Simulation summary

r2SCAN+rVV10 predicts that phosphorus at the boron position in Co2B (I4/mcm) (1 out of 8) has a D(E) averaged from about 0.4 eV below to about 0.4 eV above EF of 0.704 states/eV per atom, a near-EF spin polarization of -64.96 %, a net μ_spin per cell of 20.41 μB and a highest spin moment of any atom of 1.459 μB. r2SCAN gives a neutral lanthanum-on-aluminum antisite in LaPd4ZnAl2 (R-3m) (32-site supercell) a D(E) averaged from about 0.4 eV below to about 0.4 eV above EF of 0.428 states/eV per atom. r2SCAN predicts that a neutral molybdenum-site vacancy in Mo3N2 (C2/c) (30-site supercell) has a D(E) averaged from about 0.4 eV below to about 0.4 eV above EF of 0.538 states/eV per atom. r2SCAN predicts that a neutral Ir vacancy (site 2 of 2) in Zr2CrIr2CuAl2 (P-4m2) (32-atom cell) has a D(E) averaged from about 0.4 eV below to about 0.4 eV above EF of 0.379 states/eV per atom, a near-EF spin polarization of 19.88 %, a net μ_spin per cell of 11.34 μB and a highest spin moment of any atom of 3.421 μB. HSEsol gives LaMnFeSi2 (I-4m2) a D(E) averaged from about 0.4 eV below to about 0.4 eV above EF of 0.393 states/eV per atom, a near-EF spin polarization of -30.51 % and a highest spin moment of any atom of 3.794 μB. r2SCAN+rVV10 predicts that magnesium at the indium position in Zr6CoIn2 (P-62m) (with 16.7% magnesium) has a D(E) averaged from about 0.4 eV below to about 0.4 eV above EF of 1.076 states/eV per atom. TPSS gives molybdenum at the niobium position in WC-type NbN (with 25% molybdenum) a D(E) averaged from about 0.4 eV below to about 0.4 eV above EF of 0.279 states/eV per atom. HSE06 gives cubic ReO3 a D(E) averaged from about 0.4 eV below to about 0.4 eV above EF of 0.206 states/eV per atom. HISS predicts that germanium at the bismuth position in LaYBi2 (R-3m) (1 out of 14) has a D(E) averaged from about 0.4 eV below to about 0.4 eV above EF of 0.166 states/eV per atom. TASK predicts that SnAs (I4mm) has a D(E) averaged from about 0.4 eV below to about 0.4 eV above EF of 0.240 states/eV per atom. PBEsol predicts that a neutral native carbon interstitial in Hf3Nb3TiC7 (Cm) (42-site supercell) has a D(E) averaged from about 0.4 eV below to about 0.4 eV above EF of 0.262 states/eV per atom. HSE06 predicts that Pt8PdCu2 (P-1) has a D(E) averaged from about 0.4 eV below to about 0.4 eV above EF of 0.753 states/eV per atom. HSE06 gives Fe6Co4PdNi (P4mm) (remark: doubtful: the cell isn't fully relaxed) a D(E) averaged from about 0.4 eV below to about 0.4 eV above EF of 0.282 states/eV per atom, a near-EF spin polarization of -17.67 % and a highest spin moment of any atom of 3.527 μB. HSE12 gives tantalum at the ytterbium position in YbHg2 (P6/mmm) (1 out of 12) (remark: doubtful) a D(E) averaged from about 0.4 eV below to about 0.4 eV above EF of 0.352 states/eV per atom. HSE06 gives scandium at the tantalum position in TaV2 Laves phase (Fd-3m) (with 25% scandium) a D(E) averaged from about 0.4 eV below to about 0.4 eV above EF of 0.994 states/eV per atom. vdW-DF2 predicts that Ti2IrPdCu2Al2 (P-4m2) has a D(E) averaged from about 0.4 eV below to about 0.4 eV above EF of 0.565 states/eV per atom. PBEsol gives a neutral H interstitial in Pt3Cu2Al3 (P4mm) (32-atom cell) a D(E) averaged from about 0.4 eV below to about 0.4 eV above EF of 0.363 states/eV per atom. AM05 predicts that a neutral selenium-site vacancy in PtBi2Se (R-3m) (28-site supercell) has a D(E) averaged from about 0.4 eV below to about 0.4 eV above EF of 0.499 states/eV per atom. HISS predicts that a neutral rhodium-on-sulfur antisite (site 2 of 4) in kingstonite (Rh3S4) (42-site supercell) has a D(E) averaged from about 0.4 eV below to about 0.4 eV above EF of 0.183 states/eV per atom. HSE06 predicts that IrCu7 (Fm-3m) has a D(E) averaged from about 0.4 eV below to about 0.4 eV above EF of 0.313 states/eV per atom. r2SCAN-L predicts that Li5Y3 (Amm2) has a D(E) averaged from about 0.4 eV below to about 0.4 eV above EF of 1.034 states/eV per atom. r2SCAN gives L12 SnNi3 a D(E) averaged from about 0.4 eV below to about 0.4 eV above EF of 0.782 states/eV per atom, a GH of 87.34 GPa, a Hill-averaged Young's modulus of 226.6 GPa, a c11 of 270.2 GPa, a c12 of 144.3 GPa and a c44 of 108.7 GPa. r2SCAN-L gives Ga2AlP2As (Fmmm) a D(E) averaged from about 0.4 eV below to about 0.4 eV above EF of 0.440 states/eV per atom. SCAN+rVV10 predicts that Y3AgGa12 (P4/mmm) has a D(E) averaged from about 0.4 eV below to about 0.4 eV above EF of 0.319 states/eV per atom.